Simulation summary

AgMgP in P4/nmm; revPBE0; calculated lowest direct bandgap: 0.874 eV